First-principles data

W(110) (clean surface), ordered monolayer of the phosphonic acid C4H11O3P (R-PO(OH)2 → RPO3H* + ½ H2, R = butyl), areal density 4.72 nm⁻², 1-molecule supercell; rev-vdW-DF2 (remark: not checked against measurements); reaction energy per molecule (from the uncoated surface and the gas, negative if favourable) -3.10 eV; reaction energy per area (from the uncoated surface and the gas, negative if favourable) -14.6 eV/nm²; work function of the uncoated surface 5.09 eV
Cu(111) (clean surface), ordered monolayer of the phosphonic acid C10H6F17O3P (R-PO(OH)2 → RPO3H* + ½ H2, R = 1H,1H,2H,2H-perfluorodecyl), areal density 3.04 nm⁻², 1-molecule supercell; rev-vdW-DF2 (remark: not checked against measurements); reaction energy per molecule (from the uncoated surface and the gas, negative if favourable) -1.84 eV; reaction energy per area (from the uncoated surface and the gas, negative if favourable) -5.6 eV/nm²; work function of the uncoated surface 5.06 eV
pristine (101) face of TiO2 in the anatase structure, ordered monolayer of the carboxylic acid C3H6O2 (R-COOH → RCOO* + H*, R = ethyl, H* on a surface anion), areal density 2.58 nm⁻², 1-molecule supercell; BEEF-vdW on rev-vdW-DF2 geometries (remark: not checked against measurements); reaction energy per molecule (from the uncoated surface and the gas, negative if favourable) -0.97 eV
H–Si(111) (one H on each surface Si), ordered monolayer of the alkyne C20H38 (Si-H* + R-C≡CH → Si-CH=CHR*, R = octadecyl), areal density 3.91 nm⁻², 2-molecule supercell; BEEF-vdW on rev-vdW-DF2 geometries (remark: not checked against measurements); reaction energy per molecule (from the uncoated surface and the gas, negative if favourable) -3.07 eV
Mo(110) (clean surface), ordered monolayer of the alcohol C12H26O (R-OH → RO* + ½ H2, R = dodecyl), areal density 4.77 nm⁻², 1-molecule supercell; BEEF-vdW on rev-vdW-DF2 geometries (remark: not checked against measurements); reaction energy per molecule (from the uncoated surface and the gas, negative if favourable) -2.09 eV; work function of the uncoated surface 4.79 eV
alpha-phase Al2O3 with a clean exposed (0001) plane, ordered monolayer of the sulfonic acid C6H6O3S (R-SO3H → RSO3* + H*, R = phenyl, H* on a surface anion), areal density 3.41 nm⁻², 2-molecule supercell; BEEF-vdW on rev-vdW-DF2 geometries (remark: not checked against measurements); reaction energy per molecule (from the uncoated surface and the gas, negative if favourable) -2.85 eV
clean Cu2O(111) surface, ordered monolayer of the carboxylic acid C7H5F9O2 (R-COOH → RCOO* + H*, R = 1H,1H,2H,2H-perfluorohexyl, H* on a surface anion), areal density 1.61 nm⁻², 1-molecule supercell; BEEF-vdW on rev-vdW-DF2 geometries (remark: not checked against measurements; a non-stoichiometric surface may be more stable; includes a rearrangement of the surface); reaction energy per molecule (from the uncoated surface and the gas, negative if favourable) -1.93 eV
Ru(0001) (clean surface), ordered monolayer of the thiol C11H25NS (R-SH → RS* + ½ H2, R = 11-aminoundecyl), areal density 3.97 nm⁻², 1-molecule supercell; optB88-vdW on rev-vdW-DF2 geometries (remark: not checked against measurements); reaction energy per molecule (from the uncoated surface and the gas, negative if favourable) -3.41 eV
bare monoclinic HfO2(001), ordered monolayer of the thiol C4H10S (R-SH → RS* + H*, R = butyl, H* on a surface anion), 3.79 molecules per nm², 1 per cell; r2SCAN+rVV10 on rev-vdW-DF2 geometries (remark: not checked against measurements); reaction energy per molecule (from the uncoated surface and the gas, negative if favourable) -2.03 eV
Co(0001) (clean surface), ordered monolayer of the carboxylic acid C3H6O2 (R-COOH → RCOO* + ½ H2, R = ethyl), areal density 4.76 nm⁻², 1-molecule supercell; BEEF-vdW on rev-vdW-DF2 geometries (remark: not checked against measurements); reaction energy per molecule (from the uncoated surface and the gas, negative if favourable) -0.85 eV; work function of the uncoated surface 5.14 eV
silanol-terminated alpha-quartz SiO2(0001) (9.7 OH nm⁻², all geminal), ordered monolayer of the aminosilane C16H37NSi (O-H* + R-SiMe2(NMe2) → O-SiMe2R* + HNMe2, R = dodecyl), areal density 1.95 nm⁻², 2-molecule supercell; optB88-vdW on rev-vdW-DF2 geometries (remark: not checked against measurements); reaction energy per molecule (from the uncoated surface and the gas, negative if favourable) -1.82 eV
Ag(111) (clean surface), ordered monolayer of the thiol C12H26S (R-SH → RS* + ½ H2, R = dodecyl), areal density 3.97 nm⁻², 2-molecule supercell; optB88-vdW on rev-vdW-DF2 geometries (remark: not checked against measurements; without the metal adatoms that real thiolates bind); reaction energy per molecule (from the uncoated surface and the gas, negative if favourable) -2.05 eV
clean (-111) surface of monoclinic ZrO2, ordered monolayer of the phosphonic acid C10H6F17O3P (R-PO(OH)2 → RPO3H* + H*, R = 1H,1H,2H,2H-perfluorodecyl, H* on a surface anion), areal density 3.38 nm⁻², 3-molecule supercell; rev-vdW-DF2 (remark: not checked against measurements; protons moved, so the layer isn't quite the equation's product); reaction energy per molecule (from the uncoated surface and the gas, negative if favourable) -3.53 eV; reaction energy per area (from the uncoated surface and the gas, negative if favourable) -11.9 eV/nm²
clean TiN(100) surface, ordered monolayer of the thiol C2H6S (R-SH → RS* + ½ H2, R = ethyl), areal density 4.48 nm⁻², 2-molecule supercell; BEEF-vdW on rev-vdW-DF2 geometries (remark: not checked against measurements); reaction energy per molecule (from the uncoated surface and the gas, negative if favourable) -0.96 eV; work function of the uncoated surface 3.14 eV
clean (001) surface of monoclinic WO3, ordered monolayer of the thiol C6H6S (R-SH → RS* + H*, R = phenyl, H* on a surface anion), areal density 1.84 nm⁻², 1-molecule supercell; r2SCAN+rVV10 on rev-vdW-DF2 geometries (remark: not checked against measurements; protons moved, so the layer isn't quite the equation's product); reaction energy per molecule (from the uncoated surface and the gas, negative if favourable) -1.12 eV
Pt(111) (clean surface), ordered monolayer of the thiol C18H38S (R-SH → RS* + ½ H2, R = octadecyl), areal density 4.28 nm⁻², 2-molecule supercell; rev-vdW-DF2 (remark: not checked against measurements); reaction energy per molecule (from the uncoated surface and the gas, negative if favourable) -3.01 eV; reaction energy per area (from the uncoated surface and the gas, negative if favourable) -12.9 eV/nm²; work function of the uncoated surface 5.99 eV
Au(111) (clean surface), ordered monolayer of the phosphonic acid C18H39O3P (R-PO(OH)2 → RPO3H* + ½ H2, R = octadecyl), areal density 3.43 nm⁻², 1-molecule supercell; rev-vdW-DF2 (remark: not checked against measurements; without the herringbone reconstruction); reaction energy per molecule (from the uncoated surface and the gas, negative if favourable) -1.85 eV; reaction energy per area (from the uncoated surface and the gas, negative if favourable) -6.4 eV/nm²; work function of the uncoated surface 5.45 eV